RhPd2In4 intermetallic (I4/mmm, No. 139), neutral point defect Vac_Pd, 28-site supercell, all Δμ = 0 relative to the elemental phases by HSE06 (remark: doubtful: it includes the strain energy of another functional's geometry) => defect formation energy 1.2 eV
zirconium titanium sulfide (Zr2TiS6) (P-3m1, No. 164), neutral point defect Vac_S (site 1 of 3), 36-site supercell, all Δμ = 0 relative to the elemental phases by BEEF-vdW (remark: doubtful: it includes the strain energy of another functional's geometry) => defect formation energy 1.9 eV
CaMg2Rh intermetallic (Cmcm, No. 63), neutral point defect Rh_Mg, 32-site supercell, all Δμ = 0 relative to the elemental phases by r2SCAN (remark: doubtful) => defect formation energy 0.7 eV
Sb4SeTe5, neutral point defect Vac_Sb (next to 2 Se and 4 Te) in a sheet, 20-site supercell, all Δμ = 0 relative to the elemental phases by AM05 (remark: doubtful: it includes the strain energy of another functional's geometry) => defect formation energy 1.7 eV
LiSrBi intermetallic (Pnma, No. 62), neutral point defect Vac_Bi, 24-site supercell, all Δμ = 0 relative to the elemental phases by PBEsol => defect formation energy 3.6 eV
tantalum molybdenum nitride (TaMo2N3) (P-31m, No. 162), neutral point defect Vac_Mo (site 1 of 3), 36-site supercell, all Δμ = 0 relative to the elemental phases by TM (remark: doubtful: it includes the strain energy of another functional's geometry) => defect formation energy 1.0 eV
Ba4SbTe2Br (I4/mmm, No. 139), neutral point defect Te_Sb, 40-site supercell, all Δμ = 0 relative to the elemental phases by SevenNet-0+D3(BJ) (machine-learned potential) => defect formation energy -2.1 eV
In4P3Sb (Pmm2), neutral In-on-Sb antisite, 32-atom cell, from the pure elements by r2SCAN => defect formation energy 1.5 eV